Computed values

formula  space group  system  functional  remark  result
orthorhombic K$_2$CdTe$_2$  Ibam  -  PBEsol  -  enthalpy of formation -0.83 eV per atom
tetragonal NbSiSb  P4/nmm  -  r²SCAN  -  enthalpy of formation -0.46 eV per atom
HfZr2Rh6Ga3  Immm  at 7.5 GPa  SevenNet-0 (machine-learned potential)  without LO-TO splitting  highest phonon wavenumber at q = 0 (without LO–TO splitting) 203 cm⁻¹
orthorhombic Ga$_4$AlP$_4$As  Imm2  -  HSE06  -  calculated min. direct gap 2.152 eV
rhombohedral Li$_3$CaRu$_2$Ga$_6$  R3m  -  r²SCAN  -  crystallographic density D$_x$ 5.617 g/cm³; ⟨d$_{NN}$⟩ 2.638 Å; a 5.388 Å; cell parameter along the c axis 24.04 Å; average distance from Ca to its 16 nearest neighbors 3.130 Å; average distance from Li to its 16 nearest neighbors 3.093 Å
rhombohedral RhCo$_2$Al$_4$  R$\bar{3}$m  -  PBEsol+DMFT  -  largest screened d-shell local moment in the paramagnetic phase 0.186 μ_B; maximum equal-time d-shell moment 1.327 μ_B; mass enhancement m*/m 1.307
CaAuF5  P-1  +1% biaxial strain in the (001) plane  PBEsol  without LO-TO splitting  highest phonon wavenumber at q = 0 (without LO–TO splitting) 599 cm⁻¹
orthorhombic GeS (germanium monosulfide)  Cmcm  -  r²SCAN+rVV10  without LO-TO splitting  highest phonon wavenumber at q = 0 (without LO–TO splitting) 426 cm⁻¹